Compound, Space group, System, experimental value, Method, Result
elemental barium (Ba), "Im-3m, #229", -, "a = 5.01 Å (bcc, 298 K), density 3594 kg/m³ (293 K)", r2SCAN, a 5.061 Å; ρ 3.518 g/cm³; average nearest-neighbor distance 4.383 Å
AuNi3PtZn3, "P-4m2, #115", -1.6% biaxial strain in the (100) plane, -, PET-OMat-S (machine-learned potential), elastic strain energy 3.585 meV atom⁻¹; ⟨σ_∥⟩ (tension positive) -2.768 GPa
rock-salt MgS, Fm-3m, -, -, r2SCAN, G_Hill 58.47 GPa; E_Hill 141.6 GPa; elastic stiffness constant C11 154.3 GPa; elastic stiffness constant C12 45.11 GPa; elastic stiffness constant C44 61.19 GPa
Co9MoTa2, "R3m, #160", -, -, MACE-MPA-0 (machine-learned potential), mean atomic volume 12 Å^3/atom